Simulation summary

scission of surface-bound Mo(CH<sub>3</sub>)Cl<sub>3</sub> into surface-bound MoCl<sub>3</sub> and CH<sub>3</sub> on Mo(111)
functional: optB88-vdW//rev-vdW-DF2
remark: this method puts whole depositions too far uphill
surface reaction energy ΔE, each adsorbate in its own cell: -0.66 eV